formula	case	theory	remark	log rate (base 10, s⁻¹ per free site) with the gas at 1 Torr as the initial state, at 400 °C	log rate (base 10, s⁻¹ per free site) with the gas at 1 Torr as the initial state, at 600 °C	log rate (base 10, s⁻¹ per free site) with the gas at 1 Torr as the initial state, at 800 °C	log rate (base 10, s⁻¹ per free site) with the gas at 1 Torr as the initial state, at 1000 °C	log10 of the rate constant in s⁻¹ from the adsorbed state at 400 °C	log10 of the rate constant in s⁻¹ from the adsorbed state at 600 °C
otherwise hydrogen-terminated Si(111) surface	reaction GeH4(g) → GeH3* + H* (dissociative adsorption) at two neighbouring top atoms (bare Si and bare Si), 1.15 nm² cell	transition-state theory on HSE06-D3(BJ)//r2SCAN+rVV10	r2SCAN+rVV10 missed its lab check on barriers	3.7	3.6	3.5	3.5	10.7	10.9